With r²SCAN+rVV10, we obtain for the reaction O-H* + Mo(NMe2)4 → O-Mo(NMe2)3* + HNMe2 (Mo(NMe2)4 = tetrakis(dimethylamido)molybdenum) on a-HfO2 (6.7 OH/nm²) (1.19 nm² surface unit cell) (remark: this method missed its lab check on barriers; a spin crossing wasn't calculated; a structure isn't fully relaxed; its electronic state is in doubt; one patch of a glass that a learned potential made; the path was followed in a higher electronic state) an activation barrier (from the adsorbed state) of 0.15 eV.
Calculations on the reaction [C2H5O]* + Hf(NMe2)4 → NMe2* + [C2H5O]Hf(NMe2)3 (Hf(NMe2)4 = tetrakis(dimethylamido)hafnium) at a full inhibitor layer of ethanol (bound by EtOH → C2H5O* + ½ H2; 7.8 per nm²), less one molecule per cell, on distorted cubic TaN(100), bare (1.54 nm² surface unit cell) with r²SCAN+rVV10 (remark: not checked against measurements; a structure isn't fully relaxed; from a constrained structure, not a true saddle; its electronic state is in doubt; the ideal slab's distortion is peculiar to this cell) yield an activation barrier (from the adsorbed state) of 4.76 eV.
With optB88-vdW//r²SCAN+rVV10, we obtain for the reaction hexyne → C6H10* (in which its C bonds to the surface's O; hexyne = 3-hexyne) on Ru(0001) surface covered by disordered RuO2 with 3.8 OH/nm² (Ru native-oxide model) (1.57 nm² surface unit cell) (remark: r2SCAN+rVV10 missed its lab check on barriers; its electronic state is in doubt; one patch of a glass that a learned potential made) an activation barrier (from the adsorbed state) of 0.86 eV and a transition-state energy (relative to the separated reactants) of -0.37 eV.
Calculations on the reaction N-H* + Cu(dmap)2 → N-Cu(dmap)* + Hdmap (Cu(dmap)2 = bis(1-dimethylamino-2-propoxo)copper) on a-Si3N4 with 4.3 NH2/nm² and 4.3 NH/nm² (2.33 nm² surface unit cell) with r²SCAN+rVV10 (remark: this method missed its lab check on barriers; its edge-sharing tetrahedra may be unusually reactive; one patch of a glass that a learned potential made; the slab has a lower form) yield an activation barrier (from the adsorbed state) of 0.75 eV and a transition-state energy (relative to the separated reactants) of -0.57 eV.
Calculations on the reaction Hf(MeCp)2Me(OMe) → Hf(MeCp)2(OMe)* + Me* (Hf(MeCp)2Me(OMe) = methoxo(methyl)bis(methylcyclopentadienyl)hafnium) on clean C54-TiSi2(001) surface (1.57 nm² surface unit cell) with rev-vdW-DF2//r²SCAN+rVV10 (remark: r2SCAN+rVV10 missed its lab check on barriers; a lower, reacted state exists; the saddle may be that of another motion; the slab has a lower form) yield an activation barrier (from the adsorbed state) of 0.31 eV.
With ωB97M-V//r²SCAN+rVV10, we obtain for the reaction Ge-H* + Hf(NMe2)4 → Ge-Hf(NMe2)3* + HNMe2 (Hf(NMe2)4 = tetrakis(dimethylamido)hafnium) on H-passivated Ge(100)-2×1 with each dimer atom bonded to one H (1.28 nm² surface unit cell) (remark: r2SCAN+rVV10 missed its lab check on barriers) an activation barrier (from the adsorbed state) of 0.54 eV and a transition-state energy (relative to the separated reactants) of -0.27 eV.
Calculations on the reaction MoO2(acac)2 → C10H13MoO6* + H* (by C-H scission; MoO2(acac)2 = bis(acetylacetonato)dioxomolybdenum) on bare Cu(111) (1.48 nm² cell) with r²SCAN+rVV10 (remark: this method missed its lab check on barriers; from a constrained structure, not a true saddle) yield an activation barrier (from the adsorbed state) of 0.91 eV and a transition-state energy (relative to the separated reactants) of -1.29 eV.
With HSE06-D3(BJ)//r²SCAN+rVV10, we obtain for the reaction Mo(CO)6 → MoC6O6(NH2)* (in which the surface's Si-N bond parts, with what it took from the surface in brackets) on α-cristobalite SiO2(101) with 4.9 NH2 per nm² (1.63 nm² cell) (remark: r2SCAN+rVV10 missed its lab check on barriers; the slab has a lower form; the surface is metastable, as it has a lower form) an activation barrier (from the adsorbed state) of 1.49 eV and a transition-state energy (relative to the separated reactants) of 0.93 eV.
With r²SCAN+rVV10, we obtain for the reaction MoF6 → MoF5* + F* on clean Ir(111) (1.02 nm² surface unit cell) (remark: this method missed its lab check on barriers; a higher saddle may lie on the way; the adsorbed molecule has a nearly broken bond; the saddle may be that of another motion) an activation barrier (from the adsorbed state) of 0.21 eV.
Calculations on the reaction Ru(PhEt)(Et-chd) → C16H21Ru* + H* (by C-H scission, and then H2O leaves to the gas, taking the surface's OH with it; Ru(PhEt)(Et-chd) = (1-ethyl-1,4-cyclohexadiene)(ethylbenzene)ruthenium) on wurtzite-type CoO(0001) surface with a bridging OH coverage of 5.7 nm⁻² (model of the native oxide of Co) (1.40 nm² surface unit cell) with optB88-vdW//r²SCAN+rVV10 (remark: r2SCAN+rVV10 missed its lab check on barriers; a lower path may exist; crowded by its periodic images; this method nearly closes the oxide's gap) yield an activation barrier (from the adsorbed state) of 1.37 eV.
Calculations on the reaction Ru(tmm)(CO)3 → Ru(tmm)(CO)2* + CO* (Ru(tmm)(CO)3 = tricarbonyl(trimethylenemethane)ruthenium) at a full inhibitor layer of iodoethane (bound by EtI → C2H5* + I*; 1.7 per nm²) on bare TiN(100) (1.78 nm² cell) with r²SCAN+rVV10 (remark: not checked against measurements; an unconfirmed saddle; its electronic state is in doubt) yield an activation barrier (from the adsorbed state) of 1.20 eV.
Calculations on the reaction Ru(EtCp)(dmpd) → Ru(EtCp)* + dmpd* (Ru(EtCp)(dmpd) = (2,4-dimethylpentadienyl)(ethylcyclopentadienyl)ruthenium) on bare Pt(111) (1.07 nm² cell) with RPBE//r²SCAN+rVV10 (remark: r2SCAN+rVV10 missed its lab check on barriers; a higher saddle may lie on the way; crowded by its periodic images; its electronic state is in doubt; the adsorbed molecule has a nearly broken bond; the saddle may be that of another motion) yield an activation barrier (from the adsorbed state) of 0.86 eV.
With HSE06-D3(BJ)//r²SCAN+rVV10, we obtain for the reaction C2H3O2* + H2O → AcOH + OH* at a full inhibitor layer of acetic acid (bound by AcOH + OH* → C2H3O2* + H2O; 4.1 per nm²) on amorphous MoO3 slab with a surface OH density of 4.1 per nm², modeling the native oxide on molybdenum (1.46 nm² surface unit cell) (remark: r2SCAN+rVV10 missed its lab check on layers' densities and losses; from a constrained structure, not a true saddle; one patch of a glass that a learned potential made) an activation barrier (from the adsorbed state) of 0.52 eV and a transition-state energy (relative to the separated reactants) of 0.13 eV.
With rev-vdW-DF2//r²SCAN+rVV10, we obtain for the reaction Mo(CO)2(NO)* + H2 → MoH(CO)2(NO)* + H* (with that H on an atom that held the fragment) on Cu2O(100) with 5.6 bridging OH per nm² (a model of copper's native oxide), carrying the product of O-H* + Mo(MeCp)(CO)2(NO) → O-Mo(CO)2(NO)* + MeCpH (1.43 nm² surface unit cell) (remark: not checked against measurements) an activation barrier (from the adsorbed state) of 1.04 eV, a transition-state energy (relative to the separated reactants) of 0.96 eV and a reaction energy (from the separated reactants to the adsorbed products) of -0.20 eV.
Calculations on the reaction N-H* + HfCp(NMe2)3 → N-Hf(C5H5)(NMe2)2* + HNMe2 (HfCp(NMe2)3 = (cyclopentadienyl)tris(dimethylamido)hafnium) on Si(100)-(2×1), with one NH2 and one H on each dimer, and every NH2 on the same side of the row (1.18 nm² cell) with HSE06-D3(BJ)//r²SCAN+rVV10 (remark: r2SCAN+rVV10 missed its lab check on barriers) yield an activation barrier (from the adsorbed state) of 0.56 eV and a transition-state energy (relative to the separated reactants) of -0.26 eV.
Calculations on the reaction Ru(EtCp)* + H2 → RuH* + EtCpH on AlN(0001), with NH2 on three in four of the top Al atoms and NH3 on the rest, carrying the product of N-H* + Ru(EtCp)(NC4H4) → N-Ru(EtCp)* + pyrrole (1.00 nm² surface unit cell) with r²SCAN+rVV10 (remark: not checked against measurements; a higher saddle may lie on the way; the polar slab has an unscreened field; the precursor's own reaction is doubtful) yield an activation barrier (from the adsorbed state) of 1.15 eV and a transition-state energy (relative to the separated reactants) of 1.07 eV.
With HSE06-D3(BJ)//r²SCAN+rVV10, we obtain for the reaction MoCl5 → MoCl4* + Cl* at a full inhibitor layer of aniline (bound by aniline + OH* → C6H6N* + H2O; 3.3 per nm²) on hydroxylated hexagonal La2O3(0001) (10.0 OH/nm²) (1.20 nm² surface unit cell) (remark: not checked against measurements; a higher saddle may lie on the way; an unconfirmed saddle; other bonds change too; the adsorbed precursor is ionized, so this holds only at about one per cell; the inhibitors move aside, over an unknown barrier; the slab has a lower form; the surface has many forms, and lower ones may exist) an activation barrier (from the adsorbed state) of 0.58 eV.
With rev-vdW-DF2//r²SCAN+rVV10, we obtain for the reaction MoCl5 → MoCl4* + Cl* at a full inhibitor layer of octylphosphonic acid (bound by OctPO3H2 → PC8H18O3* + ½ H2; 5.9 per nm²) on clean Mo(110) (1.54 nm² surface unit cell) (remark: not checked against measurements; from a constrained structure, not a true saddle; the adsorbed precursor is ionized, so this holds only at about one per cell) an activation barrier (from the adsorbed state) of 8.41 eV.
With optB88-vdW//r²SCAN+rVV10, we obtain for the reaction Ru(tmm)(CO)3 → Ru(tmm)(CO)2* + CO (Ru(tmm)(CO)3 = tricarbonyl(trimethylenemethane)ruthenium) on bare amorphous Al2O3 substrate (1.11 nm² surface unit cell) (remark: r2SCAN+rVV10 missed its lab check on barriers; one patch of a glass that a learned potential made; the adsorbed molecule has a nearly broken bond) an activation barrier (from the adsorbed state) of 1.30 eV.
With RPBE//r²SCAN+rVV10, we obtain for the reaction C4H9S* → C4H8 + S* + H* at a full inhibitor layer of butanethiol (bound by BuSH → C4H9S* + ½ H2; 5.3 per nm²) on W(110)-(2×1)-O (0.5 ML, threefold hollow sites) (1.70 nm² surface unit cell) (remark: r2SCAN+rVV10 missed its lab check on layers' densities and losses; a higher saddle may lie on the way) an activation barrier of 2.04 eV.
With rev-vdW-DF2//r²SCAN+rVV10, we obtain for the reaction Ru(CO)3(tmm·H)* + H2 → RuH(CO)3(tmm·H)* + H* (with that H on an atom that held the fragment) on amorphous WO3 with 4.1 OH per nm² (a model of tungsten's native oxide), carrying the product of O-H* + Ru(tmm)(CO)3 → O-Ru(CO)3(tmm·H)* (1.46 nm² cell) (remark: not checked against measurements; one patch of a glass that a learned potential made) an activation barrier (from the adsorbed state) of 1.16 eV and a transition-state energy (relative to the separated reactants) of 1.08 eV.
With optB88-vdW//r²SCAN+rVV10, we obtain for the reaction MoCl5 → MoCl4* + Cl* on Ru(0001) with a (2×2) overlayer of 0.25 ML O in hcp hollow sites (1.01 nm² surface unit cell) (remark: r2SCAN+rVV10 missed its lab check on barriers) an activation barrier (from the adsorbed state) of 0.09 eV and a transition-state energy (relative to the separated reactants) of -3.49 eV.
With r²SCAN+rVV10, we obtain for the reaction O-H* + MoCl5 → O-MoCl4* + HCl on Si0.5Ge0.5(100):OH,H with OH on Si and H on Ge in each dimer, alternating sides along the row (1.22 nm² surface unit cell) (remark: this method missed its lab check on barriers; one random arrangement of the alloy) an activation barrier (from the adsorbed state) of 0.67 eV and a transition-state energy (relative to the separated reactants) of -0.99 eV.
With HSE06-D3(BJ)//r²SCAN+rVV10, we obtain for the reaction MoH(C5H5)2* + H2 → MoH2(C5H5)* + CpH on amorphous TiO2 with 4.1 OH per nm² after the reaction O-H* + MoCp2H2 → O-MoH(C5H5)2* + H2 (1.46 nm² surface unit cell) (remark: not checked against measurements; a lower path may exist; one patch of a glass that a learned potential made; the adsorbed and transition states count from slightly different forms of the surface; the reference surface relaxed to a lower form; the surface rearranged as it relaxed) an activation barrier (from the adsorbed state) of 1.66 eV.